Computed values

Formula  Space group  Theory  Shear elastic modulus [GPa]  Elastic modulus [GPa]  experiment
Ag3Mg2O3  R-3m  r2SCAN  58  153  -
tetragonal Ta9MnFe10Sb10  P-4m2  r2SCAN  93  237  -
tetragonal CuIn5Te8  I-4m2  r2SCAN+rVV10  17  44  -
Lu2O3  R-3c  r2SCAN  76  198  Lu2O3 (Ia-3): Young's modulus = 200 GPa (ceramic); Lu2O3 (Mn2O3 type, Ia-3): shear modulus = 69.31 GPa (polycrystal, 293 K, 96% dense, resonance)
monoclinic LaTaO4  P21/c  r2SCAN  65  169  -
Y2Mn3Fe  R-3m  r2SCAN  35  89  -
2H-CuInO2  -  r2SCAN+U  38  106  -
trigonal Bi2CdSnS5  P3m1  r2SCAN  16  40  -
trigonal In4Ga3N7  P31  r2SCAN  74  193  -
Ir4Bi3Sb2S3  R3  r2SCAN+rVV10  66  171  -
theta-CuGa2  -  r2SCAN+rVV10  49  127  -
orthorhombic B2O3  Pbca  r2SCAN  186  441  B2O3 (amorphous): shear modulus = 6.9 GPa, Young's modulus = 17 GPa
orthorhombic AlGe2AsO8  Immm  r2SCAN  150  372  -
Ru2SiS4  Fd-3m  r2SCAN  52  137  -
ScCu3Al2  P-3m1  r2SCAN  54  139  -
rhombohedral Ba3Lu2Y2O9  R3  r2SCAN  55  142  -
orthorhombic Li3Ti3V2Co5Ge5  Imm2  r2SCAN+rVV10  104  259  -
cubic Ta4W3Sn  Im-3m  r2SCAN+rVV10  107  280  -
Mn8FeGe7N16  P2  r2SCAN  69  181  -
rhombohedral Na3NdCl6  R3  r2SCAN+rVV10  9  24  -
monoclinic YNbO4  P2/c  r2SCAN+rVV10  71  188  -
tetragonal WMo2Tc3Al  P4/nmm  r2SCAN  124  321  -
orthorhombic Al2Si7C7N2  Cmc21  r2SCAN  182  430  -
beta-NaFeO2-type ZnGeN2  -  r2SCAN  104  262  -
triclinic SrHfV2O8  P-1  r2SCAN+U  49  128  -
cubic Ba4Ta6O19  I23  r2SCAN  47  120  -
orthorhombic KNaMgGeO4  Pca21  r2SCAN+rVV10  35  90  -
rhombohedral Mg3Al3N5  R3m  r2SCAN  98  244  -
ScZr2Rh2PtIn3  Amm2  LDA  49  131  -
orthorhombic Zr2Co2SnTe  Pmc21  r2SCAN+rVV10  60  157  -
trigonal CuAu2TaTe4  P31  r2SCAN  19  47  -
rhombohedral CsPrS2  R-3m  r2SCAN+rVV10  25  63  -